We ran RPBE//rev-vdW-DF2 on the H-transfer step from adsorbed CCHCCHO to the Ru(101̄1) surface, CCHCCHO* → CCHCCO* + H* (remark: not checked against measurements) and found that its ΔE_rxn (species adsorbed separately) is -0.17 eV. We ran rev-vdW-DF2 on the reaction CH2OH* → CH2* + OH* on Mo(111) (remark: not checked against measurements) and found that its ΔE_rxn (species adsorbed separately) is -1.27 eV. We ran optB88-vdW//r²SCAN+rVV10 on the reaction F* + aniline → NHPh* + HF on amorphous SiO₂ with a surface F density of 4.1 nm⁻² (1.45 nm² supercell) (remark: not checked against measurements; one patch of a glass that a learned potential made; the slab has a lower form) and found that its reaction energy to the adsorbed products, relative to the separated reactants is 0.29 eV, its energy of the separated products relative to the separated reactants is 0.66 eV, its net reaction energy with reactants and products at infinite separation and the surface annealed is 0.45 eV and its reaction energy for desorption of the gaseous product is 0.37 eV.